First-principles data

We ran scalar-relativistic r²SCAN on an isolated Ar⁰–Ba⁰ atom pair (lowest-energy electronic state found) and found that its energy separation of the two lowest-lying electronic configurations found at an internuclear distance of 3.25 Å is 0.43 eV, its energy separation of the two lowest-lying electronic configurations found at an internuclear distance of 3.5 Å is 0.45 eV, its energy separation of the two lowest-lying electronic configurations found at an internuclear distance of 3.75 Å is 0.46 eV and its energy separation of the two lowest-lying electronic configurations found at an internuclear distance of 4 Å is 0.47 eV.
When an isolated He⁰–Ti⁰ atom pair (lowest-energy electronic state found) is calculated with scalar-relativistic r²SCAN, the energy separation of the two lowest-lying electronic configurations found at an internuclear distance of 0.4 Å is 0.03 eV, the energy separation of the two lowest-lying electronic configurations found at an internuclear distance of 0.45 Å is 0.12 eV, the energy separation of the two lowest-lying electronic configurations found at an internuclear distance of 0.5 Å is 0.37 eV, the energy separation of the two lowest-lying electronic configurations found at an internuclear distance of 0.6 Å is 0.77 eV, the energy separation of the two lowest-lying electronic configurations found at an internuclear distance of 0.7 Å is 0.83 eV and the energy separation of the two lowest-lying electronic configurations found at an internuclear distance of 0.8 Å is 0.61 eV.
When an isolated pair of neutral Na and Bi atoms (lowest electronic state found) is calculated with scalar-relativistic r²SCAN, the energy separation of the two lowest-lying electronic configurations found at an internuclear distance of 0.25 Å is 0.41 eV, the energy separation of the two lowest-lying electronic configurations found at an internuclear distance of 0.8 Å is 0.73 eV, the energy separation of the two lowest-lying electronic configurations found at an internuclear distance of 1 Å is 0.77 eV, the energy separation of the two lowest-lying electronic configurations found at an internuclear distance of 1.1 Å is 0.50 eV, the energy separation of the two lowest-lying electronic configurations found at an internuclear distance of 1.2 Å is 0.35 eV and the energy separation of the two lowest-lying electronic configurations found at an internuclear distance of 1.3 Å is 0.26 eV.
We ran scalar-relativistic r²SCAN on an isolated Al⁰–Tc⁰ atom pair (lowest-energy electronic state found) and found that its energy separation of the two lowest-lying electronic configurations found at an internuclear distance of 1.1 Å is 0.55 eV, its energy separation of the two lowest-lying electronic configurations found at an internuclear distance of 1.2 Å is 0.31 eV, its energy separation of the two lowest-lying electronic configurations found at an internuclear distance of 1.3 Å is 0.92 eV, its energy separation of the two lowest-lying electronic configurations found at an internuclear distance of 1.4 Å is 0.33 eV, its energy separation of the two lowest-lying electronic configurations found at an internuclear distance of 1.5 Å is 0.06 eV and its energy separation of the two lowest-lying electronic configurations found at an internuclear distance of 1.6 Å is 0.10 eV.
When an isolated Mg⁰–In⁰ atom pair (lowest-energy electronic state found) is calculated with scalar-relativistic r²SCAN, the energy separation of the two lowest-lying electronic configurations found at an internuclear distance of 1.8 Å is 0.31 eV, the energy separation of the two lowest-lying electronic configurations found at an internuclear distance of 2 Å is 0.06 eV, the energy separation of the two lowest-lying electronic configurations found at an internuclear distance of 2.2 Å is 0.42 eV, the energy separation of the two lowest-lying electronic configurations found at an internuclear distance of 2.4 Å is 0.74 eV, the energy separation of the two lowest-lying electronic configurations found at an internuclear distance of 2.6 Å is 0.71 eV and the energy separation of the two lowest-lying electronic configurations found at an internuclear distance of 2.8 Å is 0.50 eV.
We ran scalar-relativistic r²SCAN on an isolated O⁰–Tl⁰ atom pair (lowest-energy electronic state found) and found that its energy separation of the two lowest-lying electronic configurations found at an internuclear distance of 0.2 Å is 0.05 eV, its energy separation of the two lowest-lying electronic configurations found at an internuclear distance of 0.25 Å is 0.03 eV, its energy separation of the two lowest-lying electronic configurations found at an internuclear distance of 0.3 Å is 0.05 eV, its energy separation of the two lowest-lying electronic configurations found at an internuclear distance of 0.35 Å is 0.20 eV, its energy separation of the two lowest-lying electronic configurations found at an internuclear distance of 0.7 Å is 0.25 eV and its energy separation of the two lowest-lying electronic configurations found at an internuclear distance of 0.8 Å is 0.38 eV.
We ran scalar-relativistic r²SCAN on an isolated F⁰–Ca⁰ atom pair (lowest-energy electronic state found) and found that its energy separation of the two lowest-lying electronic configurations found at an internuclear distance of 0.7 Å is 0.54 eV, its energy separation of the two lowest-lying electronic configurations found at an internuclear distance of 0.8 Å is 0.55 eV, its energy separation of the two lowest-lying electronic configurations found at an internuclear distance of 0.9 Å is 0.68 eV and its energy separation of the two lowest-lying electronic configurations found at an internuclear distance of 1 Å is 0.88 eV.
We ran scalar-relativistic r²SCAN on an isolated K⁰–Y⁰ atom pair (lowest-energy electronic state found) and found that its energy separation of the two lowest-lying electronic configurations found at an internuclear distance of 1.2 Å is 0.44 eV, its energy separation of the two lowest-lying electronic configurations found at an internuclear distance of 1.3 Å is 0.16 eV, its energy separation of the two lowest-lying electronic configurations found at an internuclear distance of 1.4 Å is 0.01 eV, its energy separation of the two lowest-lying electronic configurations found at an internuclear distance of 1.5 Å is 0.20 eV, its energy separation of the two lowest-lying electronic configurations found at an internuclear distance of 1.6 Å is 0.01 eV and its energy separation of the two lowest-lying electronic configurations found at an internuclear distance of 1.8 Å is 0.11 eV.
We ran scalar-relativistic r²SCAN on an isolated pair of neutral P atoms (lowest electronic state found) and found that its energy separation of the two lowest-lying electronic configurations found at an internuclear distance of 0.4 Å is 0.01 eV, its energy separation of the two lowest-lying electronic configurations found at an internuclear distance of 0.45 Å is 0.29 eV, its energy separation of the two lowest-lying electronic configurations found at an internuclear distance of 0.5 Å is 0.76 eV and its energy separation of the two lowest-lying electronic configurations found at an internuclear distance of 0.6 Å is 0.32 eV.
We ran scalar-relativistic r²SCAN on an isolated pair of neutral Ti and Mn atoms (lowest electronic state found) and found that its energy separation of the two lowest-lying electronic configurations found at an internuclear distance of 1.4 Å is 0.73 eV, its energy separation of the two lowest-lying electronic configurations found at an internuclear distance of 1.5 Å is 0.04 eV, its energy separation of the two lowest-lying electronic configurations found at an internuclear distance of 1.6 Å is 0.57 eV and its energy separation of the two lowest-lying electronic configurations found at an internuclear distance of 1.8 Å is 0.61 eV.
When an isolated He⁰–Lu⁰ atom pair (lowest-energy electronic state found) is calculated with scalar-relativistic r²SCAN, the energy separation of the two lowest-lying electronic configurations found at an internuclear distance of 0.35 Å is 0.61 eV, the energy separation of the two lowest-lying electronic configurations found at an internuclear distance of 0.4 Å is 0.50 eV, the energy separation of the two lowest-lying electronic configurations found at an internuclear distance of 0.45 Å is 0.27 eV, the energy separation of the two lowest-lying electronic configurations found at an internuclear distance of 0.5 Å is 0.05 eV, the energy separation of the two lowest-lying electronic configurations found at an internuclear distance of 0.6 Å is 0.75 eV and the energy separation of the two lowest-lying electronic configurations found at an internuclear distance of 0.7 Å is 0.98 eV.
We ran scalar-relativistic r²SCAN on an isolated Na⁰–Cd⁰ atom pair (lowest-energy electronic state found) and found that its energy separation of the two lowest-lying electronic configurations found at an internuclear distance of 2.8 Å is 0.99 eV.